Simulation summary

| formula | symmetry | system | method | remark | result |
|---|---|---|---|---|---|
| adsorbate-free Al (111) facet | - | C atom (bonded to 3 H and N; one of 8 alike) of intact adsorbed Hf(NMe2)4, coverage 0.91 × 10¹⁴ cm⁻² | PBEsol ΔSCF on r2SCAN+rVV10 geometries | not checked against measurements; the hole is probably overscreened in this small cell | core-level C 1s binding-energy shift (relative to C bonded to 3 H and N in gaseous Hf(NMe2)4, a mean over 8 such atoms, after adding the adsorbate-free surface's work function) -1.04 eV |
| wurtzite BeO | P63mc | Fe interstitial | HSE06 | - | distance from the Fe atom to its nearest neighbour, O (charge +1) 1.91 Å; distance from the Fe atom to its nearest neighbour, Be (charge -2) 1.79 Å; distance from the Fe atom to its nearest neighbour, O (charge -4) 1.86 Å |
| InAs | F-43m | in tension along [211], other stresses relaxed | r2SCAN | - | transverse strain (along [01-1], at 1% tensile strain) -0.3 %; transverse strain (along [01-1], at 2.5% tensile strain) -0.9 %; transverse strain (along [01-1], at 5% tensile strain) -1.6 %; transverse strain (along [01-1], at 7.5% tensile strain) -2.2 %; transverse strain (along [01-1], at 10% tensile strain) -2.7 %; transverse strain (along [01-1], at 12.5% tensile strain) -3.1 % |
| Ru(0001) with hcp-site O at one-quarter-monolayer coverage in a (2×2) arrangement | - | band of the C-H stretch of CH3 bonded to N (mixed with the antisymmetric C-H stretch of CH3 bonded to N; the 2nd highest in wavenumber of 4 such; 2 modes per cell) at the reacting site after the step Hf(NMe2)4 → Hf(NMe2)3* + NMe2*, cell area 1.0 nm² | PBEsol | the product may have lower forms | mean length of the stretching bonds 1.113 Å |
| bilayer of BiTeCl (Te-Bi-Cl from the bottom) in AbC BcA stacking | - | sites labeled bottom to top, uppercase for anions and lowercase for cations | HSE06 on r2SCAN+rVV10 geometries | not checked against measurements | calculated band gap 1.5 eV |
| monoclinic HfO2 | P21/c | F–Lu defect pair (F_O–Lu_Hf), charge -1, spin 1/2, on the O site with 3 Hf at a mean 2.08 Å, about C1 symmetry, nucleus: Hf with 6 O at 2.07 to 2.28 Å and 1 F at 2.16 Å, with the most spin | PBEsol on HSE06 geometries | hardly checked against measurements for such a metal; the orbital term is left out, and may be large; the isotropic part lacks core polarization | isotropic ¹⁷⁷Hf hyperfine coupling a 5.82 MHz; axial ¹⁷⁷Hf hyperfine coupling b (A∥ = a + 2b) 6.49 MHz |
| MoCl4(thf)⁺ + Cl⁻ ion-pair channel in electron collisions with gas-phase MoCl5(thf) | - | thf: tetrahydrofuran | B2GP-PLYP-D3(BJ)//ωB97X-D3(BJ) | not checked against measurements | thermochemical threshold energy at 0 K 6.27 eV |
| amorphous gallium-zinc oxide (5:1 Ga:Zn) | - | O atom (bonded to 3 Ga; 3.20 Å from the defect) at interstitial H (charge +1; as a hydroxyl; nearest metals Ga at 2.5 Å, Ga at 2.6 Å, Ga at 2.6 Å, Ga at 2.7 Å and Ga at 3.3 Å) | LAK on r2SCAN geometries | such values missed their lab check; a learned potential made the glass; includes a lasting rearrangement of the glass | quadrupole coupling C_Q of ¹⁷O 5.87 MHz |
| initially bare Pd(100), after adsorbing 3.3 Cl per nm² | - | 1.21 nm² cell | r2SCAN+rVV10 | its electronic state is in doubt; r2SCAN+rVV10's magnetism here may be an artefact | mean Bader charge (added Cl bonded to 4 Pd) -0.42 e; mean Cl-Pd bond length (added Cl bonded to 4 Pd) 2.512 Å |
| IrO2 | P42/mnm | Cr migration by the vacancy mechanism, on Ir's site, paired with a vacancy of Ir | optB86b-vdW on r2SCAN geometries | not checked against measurements; activation energies built on it missed their lab check | migration barrier (in all three dimensions) 4.22 eV; top of the highest hop in which the guest moves (above the lowest guest-vacancy pair) 2.98 eV |
| Si | Fd-3m | substitutional Cu on the Si site at the interstitial-type Frank partial dislocation, Burgers vector 1/3⟨111⟩, line along ⟨110⟩, fault plane (111), core structure: 5/7 ring, with every atom fourfold, one defect per 15.4 Å of line | HSE06 on r2SCAN geometries | the same calculation in r2SCAN missed its lab check | binding energy to the dislocation (positive if they attract, Fermi level 0.19 eV above the valence band) 2.12 eV; binding energy to the dislocation (positive if they attract, Fermi level 0.8 eV above the valence band) 2.38 eV |
| product complex (PC) for Pt(NH2)F5 + NH3 → Pt(NH2)2F4 + HF (protolysis, gas phase) | - | triplet spin state | ωB97X-D3(BJ) | - | H-F distance (bond that the reaction forms) 0.98 Å; H-F Mayer bond order (bond that the reaction forms) 0.81 |
| oxygen vacancy with 2 incorporated hydrogen atoms near the interface of amorphous HfO2 on amorphous SiO2 | - | z = 1.5 Å into amorphous SiO2, with z = 0 at interface 1 | TASK | one site in one model; a metastable level in HSE06; the same calculation in HSE06 missed its lab check | transition level above valence band of amorphous HfO2 (+2/+1) 3.53 eV |
| gaseous IrOF3 | - | name: trifluorooxoiridium | binary-encounter-Bethe (BEB) theory on G0W0 levels//ωB97X-D3(BJ) | not checked against measurements | total electron-impact ionization cross section at 12 eV 0.0117 Å²; total electron-impact ionization cross section at 15 eV 0.336 Å²; total electron-impact ionization cross section at 20 eV 1.86 Å²; total electron-impact ionization cross section at 30 eV 4.90 Å²; total electron-impact ionization cross section at 50 eV 8.04 Å²; total electron-impact ionization cross section at 70 eV 9.29 Å² |
| ordered Hf0.5Zr0.5O2 | Pc | F–Ti defect pair (F_O–Ti_Hf), polar orthorhombic phase, Hf and Zr in alternate (001) planes, charge 0, spin 1/2, on the O site with 2 Hf and 1 Zr at a mean 2.11 Å, about C1 symmetry, nucleus: Zr with 7 O at 2.04 to 2.25 Å, 3.35 Å from the atom with the most spin | PBEsol on HSE06 geometries | hardly checked against measurements for such a metal; the isotropic part lacks core polarization | axial ⁹¹Zr hyperfine coupling b (A∥ = a + 2b) -0.04 MHz |
| RuF5* dissociation to RuF4* + F* on the RuAl(110) surface exposing both Al and Ru | - | - | rev-vdW-DF2 | it probably has a faster way to split; further bonds break past the saddle | Ru-F distance in the transition state (breaking bond) 2.27 Å; magnitude of the transition state's imaginary frequency (rigid slab) 259 cm-1; net Bader charge on the adsorbate in the transition state -2.52 e; zero-point correction to the forward barrier -0.04 eV |
| gaseous Ni(EtCp)H | - | name: (ethylcyclopentadienyl)hydridonickel | G0W0@ωB97X-D3(BJ)//ωB97X-D3(BJ) | not checked against measurements | binding energy of occupied level 13 (counted from the highest, with levels of like energy grouped) 12.0 eV; binding energy of occupied level 14 (counted from the highest, with levels of like energy grouped) 12.3 eV; binding energy of occupied level 15 (counted from the highest, with levels of like energy grouped) 12.4 eV; binding energy of occupied level 16 (counted from the highest, with levels of like energy grouped) 12.4 eV; binding energy of occupied level 17 (counted from the highest, with levels of like energy grouped) 12.6 eV; binding energy of occupied level 18 (counted from the highest, with levels of like energy grouped) 12.8 eV |
| HBr-treated bixbyite Y2O3(111) (bare before treatment, 1.5 HBr/nm² adsorbed) | - | 1.94 nm² surface cell | r2SCAN+rVV10 | - | highest occupied level of the slab's upper half (relative to vacuum) -6.30 eV; lowest unoccupied level of the slab's upper half (relative to vacuum) -1.83 eV |
| GaN(0001), with NH2 on three in four of the top Ga atoms and NH3 on the rest, after replacing 2.9 NH2 per nm² by Br | - | 1.05 nm² cell | HSE06//r2SCAN+rVV10 | a rebuilt layer, which a real surface needn't reach; the polar slab has an unscreened field | shift of the vacuum level from the unmodified surface (against the potential deep in the slab) 1.23 eV |
| an O vacancy near the interface of HfO2/SiO2 on Si(001) (model 2) | - | 2.4 Å into the amorphous SiO2 from interface 3, the second interface of SiO2 with HfO2, at a site bonded to 2 Si | HSE06 | one site in one model; one charge is only metastable; this method missed its lab check; includes rebonding | mass-weighted displacement ΔQ between the charge states (+2/0) 19.0 amu^½ Å |
| gaseous Ti(vinyl)(NMe2)3 | - | name: tris(dimethylamido)(vinyl)titanium | binary-encounter-Bethe (BEB) theory on Hartree-Fock orbitals with an ωB97M-V threshold | not checked against measurements | electron-impact ionization rate coefficient (Maxwellian electrons, kT = 2 eV) 1.1e-15 m³/s; electron-impact ionization rate coefficient (Maxwellian electrons, kT = 3 eV) 7.2e-15 m³/s; electron-impact ionization rate coefficient (Maxwellian electrons, kT = 5 eV) 4.3e-14 m³/s; electron-impact ionization rate coefficient (Maxwellian electrons, kT = 10 eV) 2.2e-13 m³/s |
| elementary step H2* → 2 H* on the Al/Sc-terminated (111) surface of Al3Sc bearing 8.6 preadsorbed CH3 per nm² | - | surface cell area 1.16 nm² | optB88-vdW//rev-vdW-DF2 | the same calculation in rev-vdW-DF2 missed its lab check on clean surfaces' barriers | activation barrier from the adsorbed reactant 0.64 eV; reverse activation barrier from the separately adsorbed products 1.29 eV; energy of the transition state relative to the gas-phase reactant 0.55 eV |
| 4H-SiC | - | B–O defect pair (B_Si–O_i), 4H polytype, charge -1, Cs symmetry, local vibrational mode: the highest of 5, shared by the defect's O and B | PBEsol at r2SCAN's lattice | - | harmonic wavenumber 1213 cm-1 |
| monoclinic ZrO2(010) between TiN(001) electrodes with 5.5 more O per nm² | - | N atom (bonded to 1 B at 1.44 Å and 5 Ti at 2.12 to 2.43 Å; bonded to the added B; in the electrode's outer plane) at interstitial B (1.2 Å outside the electrode's outer plane) in a stack | LAK ΔSCF on r2SCAN geometries | atoms' shifts narrowly missed their lab check; one small model of the interface; includes a wider rearrangement of the stack | core-level N 1s binding-energy shift (relative to the same atom without the defect) 0.95 eV |